## F<sub>8</sub>InPt<sub>2</sub> (No. 12)
DFT-HSE06 results
density of states within about 0.4 eV of the Fermi energy: 0.163 states/eV per atom

## ordered Hf<sub>1.25</sub>Zr<sub>0.75</sub>S (No. 8)
HSE12s results
density of states within about 0.4 eV of the Fermi energy: 0.264 states/eV per atom
mixing enthalpy with respect to P-3m1 Zr<sub>2</sub>S and P-3m1 Hf<sub>2</sub>S: 0.541 meV per atom

## C<sub>4</sub>Ti<sub>4</sub>V<sub>3</sub>Zr (No. 160)
DFT-r2SCAN results
density of states within about 0.4 eV of the Fermi energy: 0.740 states/eV per atom

## PdZr<sub>2</sub> (No. 69)
DFT-PBEsol results
density of states within about 0.4 eV of the Fermi energy: 0.708 states/eV per atom